Task: estimate the optB88-vdW on rev-vdW-DF2 geometries result for an ordered monolayer of the carboxylic acid C3H6O2 (R-COOH → RCOO* + ½ H2, R = ethyl) on bare Ni(111) surface (4.81 molecules per nm², 1 per cell) (remark: not checked against measurements; uncertain by about 0.2 μB).
Answer: change in spin moment of the ferromagnetic slab upon adsorption 0.2 μB per molecule